DFT results

When the V_Hf defect in baddeleyite-type HfO₂ (spin-polarized, total moment 1 μB at charge state +1 and 0 μB at charge state 0) is calculated with HSE06 hybrid DFT (remark: the same atoms are lower as another defect), the transition level above valence band (+1/0) is 0.77 eV and the transition level below conduction band (+1/0) is 4.95 eV. We ran r2SCAN+rVV10//rev-vdW-DF2 on CH₂OH(a) → CH₂(a) + OH(a) on the molybdenum (321) surface (remark: the same calculation in rev-vdW-DF2 missed its lab check) and found that its activation barrier from the adsorbed reactant is 0.30 eV. We ran RPBE//r2SCAN+rVV10 on the etch step (*O)2SiF(OH) + HF(g) + H2O(g) → (*O)2SiF2 + H2O(g) + H2O(g) (HF replacing OH, with H2O as the proton's relay) on amorphous SiO₂ with an OH coverage of 4.1 nm⁻² (Si site with initial d(Si–F) = 1.59 Å and d(Si–O) = 1.59, 1.61, 1.63 Å, 1.45 nm² supercell) (remark: not checked against measurements; one patch of a glass that a learned potential made; one site of one small amorphous model; the reference surface relaxed to a lower form; the surface is metastable, as it has a lower form) and found that its co-adsorption energy of both molecules before reaction (negative if bound) is -0.53 eV and its reaction energy (from the separated reactants to the separated products) is -0.17 eV. When slip by 1/3[11̄00] on the (0001) plane in Y (P6₃/mmc) is calculated with RPBE on r2SCAN geometries (remark: not checked against measurements), the unstable stacking fault energy (relaxed only along the normal) is 180 mJ/m² and the fault energy after the whole slip (relaxed only along the normal) is 103 mJ/m². We ran r2SCAN+rVV10 on an unsupported 2-cation-layer (111) slab cleaved from ferroelectric o-ZrO₂ (Pca21) (bulk P along [001], H₂O surface density of 4 per 46 Å² on each of the two faces) (remark: not checked against measurements) and found that its mean bond length of O bound to 3 cations (at the polarization's negative face) is 2.12 Å, its mean Bader charge of O bound to 3 cations (at the polarization's negative face) is -1.32 e, its mean bond length of O bound to 4 cations (at the polarization's negative face) is 2.20 Å, its mean Bader charge of O bound to 4 cations (at the polarization's negative face) is -1.35 e, its mean bond length of OH bound to 1 cation (at the polarization's negative face) is 2.06 Å and its mean Bader charge of OH bound to 1 cation (at the polarization's negative face) is -0.66 e. When a Si atom (bonded to 4 N at 1.67 to 1.86 Å; 1.7 Å from the defect's centre; 1.5 Å into the amorphous Si3N4 from the interface) at an N dangling bond (backed by two Si) (charge 0; spin moment 1 μB; 0.8 Å into the amorphous Si3N4 from the interface) in a stack of Si₃N₄-on-silicon system with (111) substrate orientation is calculated with PBEsol ΔSCF on HSE06 geometries (remark: atoms' shifts narrowly missed their lab check; one small model of the interface; not converged with the cell's size; the frozen core made Si's shifts 12% too large in test molecules; includes this model's interface dipole), the initial-state part of the Si 2p shift (relative to the mean line inside the Si without the defect) is 0.96 eV. We ran LAK on r2SCAN geometries on an O atom (bonded to 2 Ga and 1 Zn; 2.60 Å from the defect) at interstitial H (charge -1; as H on metal; nearest metals Zn at 1.7 Å, In at 1.9 Å, Zn at 2.6 Å, Ga at 2.8 Å and Ga at 3.0 Å) in amorphous InGaZnO4 (cooled at 270 K/ps) (remark: such values missed their lab check; a learned potential made the glass; usually not the lowest form at this charge) and found that its quadrupole coupling C_Q of ¹⁷O is 5.45 MHz. We ran scalar-relativistic ωB97M-V on a two-atom system of uncharged Sc and Sn in free space (zero of energy at infinitely separated atoms, lowest electronic state obtained) (remark: not checked against measurements) and found that its interaction energy (2 Å apart) is 2.269 eV, its interaction energy (2.2 Å apart) is 0.448 eV and its interaction energy (2.4 Å apart) is -0.744 eV. We ran ωB97M-V//r2SCAN+rVV10 on the reaction BH3(g) + H* → BH2* + H2(g) (exchange with a surface group; the two bonds swap partners) at a surface Ge atom next to Si on H-terminated Si(001)-(2×1) (periodic surface cell, 2.36 nm²) (remark: not checked against measurements) and found that its reaction energy (from the separated reactants to the separated products) is 0.04 eV. When an additional F atom in a-Ta₂N (single cell, lowest-energy site, Ta neighbors at 2.14, 2.16 and 2.21 Å, no ZPE) is calculated with PBEsol on rescaled r2SCAN geometries (remark: not checked against measurements; a cell of the glass isn't fully settled; a most stable site has a host atom moved to another place, and a lower one may have been missed; a learned potential made the glass), the solution energy at the most stable site (per atom, from F2 gas) is -4.18 eV. When the initial uptake of tricarbonyl(trimethylenemethane)ruthenium after the inhibitor iodoethane (100 Pa; a layer with a one-molecule gap in each cell wherever it stays) on bare Ru(0001) versus methylated amorphous SiO2 (a model of SiOCH), with 2.8 Si-CH3 and 1.4 OH per nm² (precursor at 10 Pa) is calculated with transition-state theory on optB88-vdW//r2SCAN+rVV10 (no better than guessing on published processes) (remark: r2SCAN+rVV10 missed its lab check on sticking probabilities; first steps on ideal surfaces, not a film's selectivity; one patch of a glass that a learned potential made; the slab may have a lower form; this approach missed its lab check on selectivity; uptake on Ru(0001) may be too high; uptake on SiOCH may be too low), the log10 of the uptake rate on Ru(0001) over that on SiOCH (150 °C) is 8.2. When interstitial Cl in Ni5Al3 (Cmmm) (with the a axis shorter than b) is calculated with LAK + defect scattering theory (remark: not checked against measurements; a host atom left its site as it relaxed), the residual resistivity in the dilute limit (averaged over directions) is 38.9 μΩ cm per at.%. We ran transition-state theory on r2SCAN+rVV10 on the reaction MoCl5 → MoCl4* + Cl* at a full inhibitor layer of methanethiol (bound by MeSH → CH3S* + ½ H2; 8.1 per nm²), less one molecule per cell, on bare W(110) (1.48 nm² cell, gas at 10 Pa) (remark: not checked against measurements; each molecule is taken to wait as the bound ion; the adsorbed precursor is ionized, so this holds only at about one per cell; the reference layer relaxed to a lower form; with estimated vibrations) and found that its log10 of the prefactor of the reaction from the adsorbed state in s⁻¹ (400 °C) is 11.4 and its log10 of the rate constant of the reaction from the adsorbed state in s⁻¹ (400 °C) is 2.6. When the reaction ZrH₂Cl(g) + e⁻ → ZrHCl⁺(g) + H(g) + 2e⁻ is calculated with PBE0-D3(BJ)//ωB97X-D3(BJ) (remark: not checked against measurements; a structure keeps a stray imaginary mode), the thermochemical threshold energy at 0 K is 10.05 eV. When wurtzite AlN with Y on 33.3% of the cation sites ((0001) film at -3% biaxial strain, one quasi-random Al32Y16N48 cell) is calculated with r2SCAN+rVV10 (remark: not checked against measurements), the lattice constant a is 3.245 Å and the lattice constant c is 5.334 Å. We ran ωB97X-D3(BJ) on gaseous ReS3 (name: rhenium trisulfide) and found that its Re-S distance (center to ligand) is 2.084 Å and its S-Re-S angle is 117 degrees. When an inhibitor layer of tris(dimethylamino)(methyl)silane (bound by SiMe(NMe2)3 + H* → SiC5H15N2* + C2H7N) on amorphous Al₂O₃ with 7.2 OH/nm² (simulation cell cross-section 1.11 nm²) is calculated with r2SCAN+rVV10 (remark: this method missed its lab check on layers' densities and losses; one patch of a glass that a learned potential made; the slab has a lower form), the reaction energy per added molecule (from 0 to 0.9 per nm²) is -1.54 eV. When the loss of NiPr₂ from GaH₂(NiPr₂) to give GaH₂ in the gas phase is calculated with PBE0-D3(BJ)//ωB97X-D3(BJ) (remark: not checked against measurements), the bond dissociation energy at 0 K is 3.23 eV. When the gas-phase ion-pair formation e⁻ + Cu(OEt) → Cu⁻ + OEt⁺ (rearranged) + e⁻ is calculated with CCSD(T)//ωB97X-D3(BJ) (remark: not checked against measurements), the thermochemical threshold energy at 0 K is 7.81 eV. We ran transition-state theory on PBE0-D3(BJ) on the gas-phase reaction Bi(NEtMe)3 + H2O → Bi(NEtMe)2(OH) + HNEtMe (remark: not checked against measurements; the barrier from the reactants' complex may be much higher) and found that its log10 of the rate per molecule in s⁻¹ under 100 Pa of the co-reactant (200 °C) is 2.5, its log10 of the rate per molecule in s⁻¹ under 100 Pa of the co-reactant (300 °C) is 2.5 and its log10 of the rate per molecule in s⁻¹ under 100 Pa of the co-reactant (400 °C) is 2.5. When the gas-phase reaction TeH(NHMe) → Te + MeNH2 is calculated with transition-state theory on ωB97M(2)//PBE0-D3(BJ) (remark: not checked against measurements; the products need a change of spin), the log10 of the high-pressure rate constant in s⁻¹ (200 °C) is -3.4, the log10 of the high-pressure rate constant in s⁻¹ (300 °C) is -0.5 and the log10 of the high-pressure rate constant in s⁻¹ (400 °C) is 1.5. We ran transition-state theory on RPBE//r2SCAN+rVV10 on the ligand transfer F* + AlCl(CH3)2 → Cl* + AlF(CH3)2, which hands Cl to a top Ga atom (originally bonded to 6 F) on GaF₃ (011̄2) facet at its site of sixfold coordination (2.01 nm^2 surface supercell) (remark: r2SCAN+rVV10 missed its lab check on barriers; a higher saddle may lie on the way; a lower path may exist; the products lie above the transition state) and found that its log10 of the rate constant of crossing the barrier in s⁻¹ (from the start of the path, 150 °C) is 0.7, its log10 of the rate constant of crossing the barrier in s⁻¹ (from the start of the path, 250 °C) is 3.0 and its log10 of the rate constant of crossing the barrier in s⁻¹ (from the start of the path, 350 °C) is 4.5. When the Nᵢ defect in beta-Si₃N₄ (overall spin moment 0 μB when the defect charge is -1, 1 μB when it is -2, metastable arrangement when it is -1) is calculated with r2SCAN meta-GGA (remark: one charge is never the lowest (negative U); from an extrapolated curve; such values missed their lab check), the relaxation energy (charge -2, from the geometry of charge -1) is 3.10 eV and the Huang Rhys factor (charge -2, from the geometry of charge -1) is 42. When the reaction Nb-O + H2O → Nb-OH + H-O of one molecule with one Nb-O bond in a-Nb₂O₅ (attack on Nb bonded to 7 O, cleaving one typical 2.05 Å bond to O that bridges 2 Nb at 110°) is calculated with PBE0-D3(BJ) on r2SCAN+rVV10 geometries (remark: not checked against measurements; a learned potential made the glass; other bonds change too; the search is unsure in glasses with a metal), the energy of the molecule beside the bond before it reacts (relative to the free gas and the empty glass) is -0.77 eV. We ran B2GP-PLYP-D3(BJ)//ωB97X-D3(BJ) on the gas-phase DEA pathway of TeO₂(OH)₂ with TeO₂(OH)⁻ as the ionic fragment and OH as the neutral fragment (remark: not checked against measurements) and found that its thermochemical threshold energy at 0 K is -1.30 eV. When Al-substituted polar orthorhombic HfO₂ with Al on 6.25% of cation sites and 1.56% of the O sites vacant to compensate it ((111) film, +2% biaxial strain, one Hf₃₀Al₂O₆₃ SQS, lowest-barrier unconstrained switching path found, 32 f.u.) is calculated with HSE06 on r2SCAN+rVV10 geometries, the calculated band gap (at the transition state) is 5.54 eV. When the aqueous cleavage of the Si-H bond of SiH-H on an edge of a ten-atom cage cut from silicon and capped with H, as on a (100) face (a cluster model of silicon) by HF (associative pathway, 3 additional explicit waters, etchant concentration 1 mol/L) is calculated with LC-ωPBE-D3(BJ)/SMD//B3LYP-D4 (remark: this method missed its lab check), the Gibbs energy barrier at 25 °C (largest rise from the reactants or any minimum reached first) is 85.7 kJ/mol and the log10 of the Eyring rate per bond in s⁻¹ (25 °C, 1 mol/L of etchant) is -2.2. When ZrCl₄/Ge(100)-p(2×2), clean surface with buckled dimers (undissociated, 0.78 molecules/nm²) is calculated with RPBE-D3//r2SCAN+rVV10 (remark: the same calculation in r2SCAN+rVV10 missed its lab check), the adsorption energy (negative if bound) is -0.90 eV. When the reaction CH3F* → CH3* + F* on Al/Co-terminated CoAl(110) is calculated with r2SCAN+rVV10//rev-vdW-DF2 (remark: not checked against measurements; the slab's lower magnetic state isn't used), the reaction energy (each species adsorbed separately) is -1.94 eV. We ran r2SCAN+rVV10//rev-vdW-DF2 on Mo(N(CH3)2)4 adsorbed on Si-terminated tetragonal MoSi2(112) (remark: the same calculation in rev-vdW-DF2 missed its lab check; some starts fell apart, so it may be short-lived) and found that its adsorption energy (negative if bound) is -1.90 eV and its formation energy (against Mo(s), CH4(g), NH3(g) and H2(g)) is 8.34 eV. We ran optB88-vdW//rev-vdW-DF2 on the surface reaction cyclo[CH₂CH₂CH₂CH₂CH](ads) → cyclo[CH₂CH₂CH₂CHCH](ads) + H(ads) on Al₃Sc(111) with mixed Al/Sc termination (remark: not checked against measurements) and found that its reaction energy (each species adsorbed separately) is -0.02 eV. We ran PBEsol + harmonic transition-state theory on rescaled r2SCAN geometries and vibrations on helium hopping between interstitial positions in RuAl (Pm3̄m) (remark: not checked against measurements; the barrier differs much at the rougher settings that chose the path; most of the impurity would be trapped at vacancies, so a measured diffusivity would be lower) and found that its log10 of the diffusivity in m²/s (100 °C) is -11.4, its log10 of the diffusivity in m²/s (400 °C) is -9.1, its log10 of the diffusivity in m²/s (800 °C) is -8.1, its activation energy of diffusion (Arrhenius slope at 400 °C) is 0.38 eV and its log10 of the diffusion prefactor D0 in m²/s (400 °C) is -6.3.